Si(100)-2×1 saturated with one OH and one H per dimer (OH groups aligned on one side of the row), band of the rock of CH3 bonded to C (mixed with the rock of CH3 bonded to N; C-C stretch of CH3 bonded to C; the highest in wavenumber of 3 such; 4 modes per cell) at the reacting site after the step O-H* + Hf(NEtMe)4 → O-Hf(NEtMe)3* + HNEtMe, computational cell 1.2 nm² in area
functional: r²SCAN+rVV10
remark: not checked against measurements; this method's intensities are noisy on Si and Ge, and weak ones by twofold or more; the product may have lower forms
IR intensity per cell with the field normal to the surface: 11 km/mol

hydroxylated α-cristobalite SiO2(101) (single silanols, 4.9 OH/nm²), band of the rock of CH3 bonded to N (mixed with the bend of CH bonded to two C and Hf; the 3rd highest in wavenumber of 3 such; 4 modes per cell) at the reacting site after the step O-H* + HfCp(NMe2)3 → O-Hf(C5H5)(NMe2)2* + HNMe2, computational cell 1.6 nm² in area
functional: PBEsol
remark: not checked against measurements; the product may have lower forms; rough, from few k-points
IR intensity per cell summed over both in-plane directions: 15 km/mol